1. baddeleyite-type hafnia, C-W pair (C_O–W_Hf), charge -1, spin 1/2, on the O site with 4 Hf at a mean 2.20 Å, about C1 symmetry, nucleus: Hf with 7 O at 2.04 to 2.27 Å, 3.43 Å from the atom with the most spin: DD-PBE0 on HSE06 geometries (remark: hardly checked against measurements for such a metal; the isotropic part lacks core polarization) A_iso(¹⁷⁷Hf) 17.2 MHz, axial part (A∥ − A_iso)/2 of the ¹⁷⁷Hf hyperfine tensor -0.42 MHz
2. HfZrO4 (HZO) (space group #7), Ga-La pair (Ga_Hf–La_Hf), polar orthorhombic phase, Hf and Zr in alternate (001) planes, charge -1, spin 1/2, about C1 symmetry, nucleus: Hf with 7 O at 2.07 to 2.19 Å, 2.13 Å from the atom with the most spin: r2SCAN on HSE06 geometries (remark: this charge is never the stable one; the isotropic part lacks core polarization) A_iso(¹⁷⁷Hf) -12.3 MHz, axial part (A∥ − A_iso)/2 of the ¹⁷⁷Hf hyperfine tensor -0.37 MHz
3. zircon-type hafnium silicate, F-vacancy pair (F_O–V_O), charge 0, spin 1/2, about Cs symmetry, nucleus: Hf with 7 O at 2.08 to 2.27 Å, 2.98 Å from the atom with the most spin: PBEsol on HSE06 geometries (remark: hardly checked against measurements for such a metal; this charge is never the stable one; the orbital term is left out, and may be large; the isotropic part lacks core polarization) A_iso(¹⁷⁷Hf) 47.8 MHz, axial part (A∥ − A_iso)/2 of the ¹⁷⁷Hf hyperfine tensor 2.87 MHz
4. β-gallium(III) oxide, Hf-vacancy pair (Hf_Ga–V_Ga), charge 0, spin 1, on the Ga site with 4 O at a mean 1.84 Å and the Ga site with 4 O at a mean 1.84 Å, about C2h symmetry, nucleus: Hf with 6 O at 2.06 Å, part of the defect, 3.68 Å from the atom with the most spin: r2SCAN on HSE06 geometries (remark: the isotropic part lacks core polarization) A_iso(¹⁷⁷Hf) -0.51 MHz, axial part (A∥ − A_iso)/2 of the ¹⁷⁷Hf hyperfine tensor 0.07 MHz